Calculated properties

## Sn₅Ge₅Si₂ (P3m1, no. 156), Pb(Ge) (site 1 of 5), 1 out of 15
HSE06 results
ΔE_sub: 0.67 eV

## Ca₂Au₄Zn₃Ga (C222, no. 21), Ni(Au) (site 3 of 3), 1 out of 12
HSE06 results
remark: doubtful: it relaxed to a cell whose proportions differ from the given one's by over 8%
ΔE_sub: 0.47 eV

## La₃IrPt₂ (C2/m, no. 12), Ag(Pt) (site 2 of 2), 1 out of 12
r2SCAN results
remark: doubtful
ΔE_sub: 2.24 eV

## L12 NbRu3 (Pm-3m), Ta substituting for Nb, 1 in 8
PET-MAD-S 1.6 (machine-learned potential) results
ΔE_sub: -0.25 eV

## Cu₂In₃ (P3̄m1, no. 164), Sn(In) (11-fold site), 1 out of 18
HSE06 results
remark: doubtful: it includes the strain energy of another functional's geometry
ΔE_sub: 0.23 eV

## Cs₂LiPO₄ (Cmc2₁, no. 36), Na(Li), 1 out of 4
PET-OMat-S+D3(BJ) (machine-learned potential) results
ΔE_sub: 0.87 eV

## Ti4NiGaN2 (P-6m2), In substituting for Ga, 1 in 4
HSE06 results
ΔE_sub: 0.78 eV

## ordered Sn₀.₁₂₅Ge₀.₂₅Si₀.₆₂₅ (Pmm2, no. 25), As(Ge) (site 2 of 2), 1 out of 8
PBEsol results
remark: doubtful
ΔE_sub: 0.41 eV

## YRu₄P₂ (P4₂/mnm, no. 136), Os(Ru), 1 out of 16
LDA results
remark: doubtful: it includes the strain energy of another functional's geometry
ΔE_sub: 0.37 eV

## LiCd₂InTe₄ (I4̄2m, no. 121), Si(In), 1 out of 4
mBEEF results
remark: doubtful: it includes the strain energy of another functional's geometry
ΔE_sub: 2.16 eV

## La₂Ir₄RhGe₃ (C222, no. 21), Ag(Ir) (site 1 of 3), 1 out of 12
MACE-MPA-0 (machine-learned potential) results
ΔE_sub: 1.28 eV

## La₂FeZnO₆ (R3̄, no. 148), Ti(La), 1 out of 8
r2SCAN results
remark: doubtful: the cells may differ in a second way, such as a distortion that only some of them made, so their differences needn't come from the stated change
ΔE_sub: 1.64 eV

## ordered In₀.₅Al₁.₅NP (Pm, no. 6), Sn(In), 1 out of 4
LDA results
remark: doubtful: it includes the strain energy of another functional's geometry
ΔE_sub: 0.91 eV

## Ba₂Ir₂BSn₂ (C2/m, no. 12), Ru(Ir), 1 out of 8
PET-OMat-S (machine-learned potential) results
ΔE_sub: 0.80 eV

## Ta₂GaC MAX phase, Zn(Ga), 1 out of 8
r2SCAN results
ΔE_sub: 0.40 eV

## cubic BaZrO3 (Pm-3m), Sc substituting for Ba, 1 in 8
LDA results
remark: doubtful: it includes the strain energy of another functional's geometry
ΔE_sub: 2.32 eV

## FeCoNi₄S₈ (I4̄m2, no. 119), Bi(S) (next to 1 Co and 3 Ni), 1 out of 16
PBEsol results
ΔE_sub: 1.33 eV

## Pt₄Ag₅ (I4/mmm, no. 139), Zn(Pt), 1 out of 12
HSE06 results
remark: doubtful
ΔE_sub: -1.19 eV

## Zr₂InN MAX phase, Sc(Zr), 1 out of 16
r2SCAN+SOC results
remark: doubtful: it includes the strain energy of another functional's geometry
ΔE_sub: -0.38 eV

## Cd2InVAs4 (I-4), Mo substituting for V, 1 in 4
PET-OMAD-S (machine-learned potential) results
ΔE_sub: 0.70 eV

## HfAuIn (P6̄m2, no. 187), Mg(In), 1 out of 12
r2SCAN+SOC results
remark: doubtful: it includes the strain energy of another functional's geometry
ΔE_sub: -0.01 eV

## AuBiOSe (P2₁, no. 4), As(Se) (site 1 of 2), 1 out of 8
PBEsol results
ΔE_sub: 1.09 eV

## Zr3Zn4Se (I4/mcm), N substituting for Se, 1 in 4
HSE06 results
ΔE_sub: 0.60 eV

## Nb4InC2P (P-6m2), As substituting for P, 1 in 4
rVV10 results
ΔE_sub: 0.83 eV